Compound  System  Method  Remark  Result
Sr4Ti3O10:Al,Nb (RP structure, 1 Al_Ti and 1 Nb_Ti per 2 f.u.)  lowest arrangement found, stress-free, space group Cmmm, the ideal Ruddlesden-Popper cell's axes a ≤ b  PBEsol on r2SCAN+rVV10 geometries  not checked against measurements  mean Born effective charge of Sr along a 2.47 e; mean Born effective charge of Sr along b 2.47 e; mean Born effective charge of Sr along c 2.65 e; mean Born effective charge of Ti along a 7.07 e; mean Born effective charge of Ti along b 7.07 e; mean Born effective charge of Ti along c 5.52 e
SrTiO3 in the perovskite structure with 1 La and 1 Al substituting for Sr and Ti, respectively, per 4 f.u.  lowest arrangement found, (111) film at +2% biaxial strain, space group P1, pseudocubic axes a ≤ b ≤ c  PBEsol on r2SCAN+rVV10 geometries  not checked against measurements; for one orientation of the dopants  mean Born effective charge of Sr along a 2.57 e; mean Born effective charge of Sr along b 2.54 e; mean Born effective charge of Sr along c 2.63 e; mean Born effective charge of La along a 4.13 e; mean Born effective charge of La along b 4.41 e; mean Born effective charge of La along c 4.25 e